DFT results

Crystal, Space group, System, Method, Result
β-Ga2O3, -, "nearest-neighbor Zn_Ga–Zn_Ga pair, charge -1, spin 1/2, on the Ga site with 4 O at a mean 1.84 Å and the Ga site with 4 O at a mean 1.84 Å, about Cs symmetry", HSE06, spin population summed over all Ga atoms -0.01 electrons; spin population summed over all O atoms 1.00 electrons; spin population summed over all Zn atoms 0.01 electrons
wurtzite GaN, P63mc, "W on Ga's site, charge +2, spin 1/2, about Cs symmetry", r2SCAN on HSE06 geometries, spin population summed over all Ga atoms 0.12 electrons; spin population summed over all N atoms 0.20 electrons; spin population summed over all W atoms 0.68 electrons